Simulation summary

orthorhombic SrAg₂GeS₄ in Pmn2₁, no. 31; r²SCAN+rVV10; gap slope with pressure 27.7 meV/GPa; theoretical gap slope with log volume -1.13 eV; theoretical least direct gap slope with log volume -2.75 eV; hydrostatic bulk modulus 40.9 GPa
monoclinic Fr₄As₂S₅ in Cm, no. 8; r²SCAN+rVV10; energy above hull 39 meV/atom; density 4.65 g/cm³; formation energy with spin-orbit coupling -0.960 eV/atom
monoclinic Sc₆As₂Se₃S in C2/m, no. 12; r2SCAN meta-GGA; quadrupole coupling size (S) 1.05 MHz; highest NQR line (S) 0.595 MHz
trigonal BaSr₃Mg₈ in P3m1, no. 156; r2SCAN meta-GGA; unscreened plasma energy of free electrons 3.15 eV; least unscreened plasma energy over polarisations 2.55 eV; lowest plasmon 9.23 eV; plasmonic quality −ε1/ε2 at 633 nm 1.8; sunlight absorbed by an opaque piece 26 %; daylight through a 10 nm film 45 %
Na2Li2MoO4 in P-1; r²SCAN+U; energy of formation -2.00 eV per atom
trigonal SrCaNi₂As₂ in P3̄m1, no. 164; r2SCAN meta-GGA; energy of formation -0.89 eV per atom
SrCo6Ga12 in R-3m; r2SCAN meta-GGA; states at the Fermi level per eV per atom of its element (Sr 4d) 0.14; states at the Fermi level per eV per atom of its element (Co 3d) 0.90; states at the Fermi level per eV per atom of its element (Ga 4s) 0.049; states at the Fermi level per eV per atom of its element (Ga 4p) 0.23
tetragonal Sr₂NbVO₆ in I4/m, no. 87; HSE06 hybrid DFT; sizes of the largest moments within atomic spheres (V) 1.47 μB